DFT results

monoclinic SrY<sub>4</sub>GeTe<sub>5</sub> in C2/m, no. 12, temperature: 300
functional: Boltzmann equation in PET-MAD, on a structure that the potential relaxed and DFT didn't
MLIP-BTE ⟨κ<sub>lat</sub>⟩ at 300 K: 3.17 W/m-K
lattice thermal conductivity along the most conductive direction at 300 K from the Boltzmann transport equation with a machine-learned potential: 4.22 W/m-K
lowest directional lattice thermal conductivity at 300 K from the Boltzmann transport equation with a machine-learning interatomic potential: 2.35 W/m-K
anisotropy factor κ<sub>lat</sub>(max)/κ<sub>lat</sub>(min) at T = 300 K from the BTE with MLIP force constants: 1.80
κ<sub>L</sub>,avg (300 K, isotopically pure, BTE, MLIP): 3.22 W/m-K
average phonon linewidth-to-frequency ratio at 300 K from the Boltzmann transport equation with a machine-learned interatomic potential: 1.79 %

Rh2O3 in R-3c, temperature: 300
functional: Boltzmann equation in PET-MAD, on a structure that the potential relaxed and DFT didn't
MLIP-BTE ⟨κ<sub>lat</sub>⟩ at 300 K: 62.27 W/m-K
lattice thermal conductivity along the most conductive direction at 300 K from the Boltzmann transport equation with a machine-learned potential: 63.53 W/m-K
lowest directional lattice thermal conductivity at 300 K from the Boltzmann transport equation with a machine-learning interatomic potential: 59.76 W/m-K
anisotropy factor κ<sub>lat</sub>(max)/κ<sub>lat</sub>(min) at T = 300 K from the BTE with MLIP force constants: 1.06
κ<sub>L</sub>,avg (300 K, isotopically pure, BTE, MLIP): 62.31 W/m-K
average phonon linewidth-to-frequency ratio at 300 K from the Boltzmann transport equation with a machine-learned interatomic potential: 0.46 %

monoclinic VOF<sub>2</sub> in Cc, no. 9, temperature: 300
functional: Boltzmann equation in PET-OMat, on a structure that the potential relaxed and DFT didn't
remark: without scattering by spins
MLIP-BTE ⟨κ<sub>lat</sub>⟩ at 300 K: 7.81 W/m-K
lattice thermal conductivity along the most conductive direction at 300 K from the Boltzmann transport equation with a machine-learned potential: 8.43 W/m-K
lowest directional lattice thermal conductivity at 300 K from the Boltzmann transport equation with a machine-learning interatomic potential: 7.51 W/m-K
anisotropy factor κ<sub>lat</sub>(max)/κ<sub>lat</sub>(min) at T = 300 K from the BTE with MLIP force constants: 1.12
κ<sub>L</sub>,avg (300 K, isotopically pure, BTE, MLIP): 7.82 W/m-K
phonon thermal conductivity along a at 300 K from the BTE with MLIP force constants: 7.51 W/m-K

monoclinic TaON in P2<sub>1</sub>/c, no. 14, temperature: 300
functional: Boltzmann equation in PET-OMAD, on a structure that the potential relaxed and DFT didn't
MLIP-BTE ⟨κ<sub>lat</sub>⟩ at 300 K: 23.44 W/m-K
lattice thermal conductivity along the most conductive direction at 300 K from the Boltzmann transport equation with a machine-learned potential: 25.29 W/m-K
lowest directional lattice thermal conductivity at 300 K from the Boltzmann transport equation with a machine-learning interatomic potential: 21.12 W/m-K
anisotropy factor κ<sub>lat</sub>(max)/κ<sub>lat</sub>(min) at T = 300 K from the BTE with MLIP force constants: 1.20
κ<sub>L</sub>,avg (300 K, isotopically pure, BTE, MLIP): 23.45 W/m-K
average phonon linewidth-to-frequency ratio at 300 K from the Boltzmann transport equation with a machine-learned interatomic potential: 0.95 %

orthorhombic Sr<sub>4</sub>N<sub>2</sub>Se in Pnma, no. 62, temperature: 300, grain: 20
functional: Boltzmann equation in PET-MAD, on a structure that the potential relaxed and DFT didn't
MLIP-BTE ⟨κ<sub>lat</sub>⟩ at 300 K: 1.87 W/m-K
lattice thermal conductivity along the most conductive direction at 300 K from the Boltzmann transport equation with a machine-learned potential: 3.00 W/m-K
lowest directional lattice thermal conductivity at 300 K from the Boltzmann transport equation with a machine-learning interatomic potential: 1.26 W/m-K
anisotropy factor κ<sub>lat</sub>(max)/κ<sub>lat</sub>(min) at T = 300 K from the BTE with MLIP force constants: 2.38
κ<sub>L</sub>,avg (300 K, isotopically pure, BTE, MLIP): 1.88 W/m-K
average phonon linewidth-to-frequency ratio at 300 K from the Boltzmann transport equation with a machine-learned interatomic potential: 3.16 %

tetragonal NbBO<sub>4</sub> in I4<sub>1</sub>/amd, no. 141, temperature: 300
functional: Boltzmann equation in PET-MAD, on a structure that the potential relaxed and DFT didn't
MLIP-BTE ⟨κ<sub>lat</sub>⟩ at 300 K: 34.42 W/m-K
lattice thermal conductivity along the most conductive direction at 300 K from the Boltzmann transport equation with a machine-learned potential: 43.05 W/m-K
lowest directional lattice thermal conductivity at 300 K from the Boltzmann transport equation with a machine-learning interatomic potential: 30.11 W/m-K
anisotropy factor κ<sub>lat</sub>(max)/κ<sub>lat</sub>(min) at T = 300 K from the BTE with MLIP force constants: 1.43
κ<sub>L</sub>,avg (300 K, isotopically pure, BTE, MLIP): 34.59 W/m-K
average phonon linewidth-to-frequency ratio at 300 K from the Boltzmann transport equation with a machine-learned interatomic potential: 0.70 %

triclinic FeTiO<sub>3</sub> (iron titanium oxide) in P-1, no. 2, temperature: 300, grain: 50
functional: Boltzmann equation in PET-OMat, on a structure that the potential relaxed and DFT didn't
remark: without scattering by spins
MLIP-BTE ⟨κ<sub>lat</sub>⟩ at 300 K: 5.61 W/m-K
lattice thermal conductivity along the most conductive direction at 300 K from the Boltzmann transport equation with a machine-learned potential: 6.25 W/m-K
lowest directional lattice thermal conductivity at 300 K from the Boltzmann transport equation with a machine-learning interatomic potential: 5.28 W/m-K
anisotropy factor κ<sub>lat</sub>(max)/κ<sub>lat</sub>(min) at T = 300 K from the BTE with MLIP force constants: 1.18
κ<sub>L</sub>,avg (300 K, isotopically pure, BTE, MLIP): 5.62 W/m-K
phonon thermal conductivity along a at 300 K from the BTE with MLIP force constants: 5.73 W/m-K
measured: FeTiO3 (ilmenite, R-3): thermal conductivity 2.8 W/(m K) (298 K, approximate value), thermal conductivity 2.38 W/(m K) (293 K)

Sc2ZrO5 in Cmc21, temperature: 300
functional: Boltzmann equation in PET-MAD, on a structure that the potential relaxed and DFT didn't
MLIP-BTE ⟨κ<sub>lat</sub>⟩ at 300 K: 10.25 W/m-K
lattice thermal conductivity along the most conductive direction at 300 K from the Boltzmann transport equation with a machine-learned potential: 12.34 W/m-K
lowest directional lattice thermal conductivity at 300 K from the Boltzmann transport equation with a machine-learning interatomic potential: 8.29 W/m-K
anisotropy factor κ<sub>lat</sub>(max)/κ<sub>lat</sub>(min) at T = 300 K from the BTE with MLIP force constants: 1.49
κ<sub>L</sub>,avg (300 K, isotopically pure, BTE, MLIP): 10.30 W/m-K
average phonon linewidth-to-frequency ratio at 300 K from the Boltzmann transport equation with a machine-learned interatomic potential: 1.94 %